Simulation summary

Co2NbTa3W2 [Pmm2, No. 25]
functional: HSE12s
calculated bandgap: 0.00 eV

C2MoN4RuTa4 [Cm, No. 8], (001)-plane biaxial strain: +0.5%
functional: DFT-HSE06
calculated bandgap: 0.00 eV

LaCu2BiO2Te2 [Cmm2]
functional: DFT-HSE06
calculated bandgap: 1.24 eV

Co2MnTl3 [P4/mmm, No. 123]
functional: HISS
calculated bandgap: 0.00 eV

AlIn5P6 [Pm, No. 6], with the lattice vectors of In5AlAs6
functional: mBJ
calculated bandgap: 1.25 eV

Kr [Im-3m]
functional: DD-r2SCANH
calculated bandgap: 12.18 eV
experiment: Kr (solid, Fm-3m): band gap = 11.7 eV (from Wannier series limit, n=2 and 3 lines, optical exciton series)

YP [Pm-3m]
functional: DFT-PBEsol
calculated bandgap: 0.00 eV
experiment: YP (Fm-3m): band gap = 1.0 eV

HfOSe [P4/nmm, No. 129]
functional: DFT-HSE06
calculated bandgap: 1.65 eV

CdPb3S2Se2 [R3m, No. 160], (11-20)-plane biaxial strain: -1.5%
functional: evGW0@r2SCAN
calculated bandgap: 0.94 eV

La4O8Pt [Cmmm, No. 65]
functional: evGW0@r2SCAN
calculated bandgap: 3.41 eV

BaO9Sc4Sr2 [R-3m, No. 166]
functional: DFT-HSE06
calculated bandgap: 4.13 eV

Mg3Tm [Pm-3m, No. 221], with the lattice vectors of TmIn3
functional: HISS
calculated bandgap: 0.00 eV